Simulation summary

SrPt4Ag [F-43m] was studied in DFT-HSE06 (remark: doubtful: it includes the strain energy of another functional's geometry), where its formation energy from the elements equals -0.55 eV atom⁻¹.

ScInN2 [R3m] (+0.75% uniaxial strain along [0001]) was studied in DFT-r2SCAN, where its total energy per atom referenced to zero strain equals 0.461 meV atom⁻¹ and its axial stress under uniaxial loading (tensile positive) equals 1.459 GPa.

Mg2CdZnO4 [P-4m2] (+2% biaxial strain in the (001) plane) was studied in DFT-r2SCAN, where its strain along the (001) plane normal equals -3.276 %.

Within DFT-r2SCAN, GaMoO4F [P4/nmm, no. 129] is found to have a me* of 1.51 m_0.